Calculated properties

At the level of a mean-field microkinetic model on r2SCAN+rVV10//rev-vdW-DF2 (worse than guessing on published processes), thermal ALD of Pt on the Pt(111) surface from alternating pulses of Pt(CH2CHCH2)2 and 1,3-cyclohexadiene (CHD) (doses: 10 Pa for 2 s then 100 Pa for 10 s, with 5 s purges, chd: 1,3-cyclohexadiene) (remark: this model missed its lab check; the precursor already loosens a ligand as it lands; the model has no sink for the precursor's carbon, so any that stays limits growth; no growth of Pt, with solid C favoured; that may be false, as this functional puts deposition too far uphill) shows a net Pt deposition per ALD cycle at 200 °C of 0.00 atoms/nm², a net Pt deposition per ALD cycle at 300 °C of 0.00 atoms/nm² and a net Pt deposition per ALD cycle at 400 °C of 0.00 atoms/nm².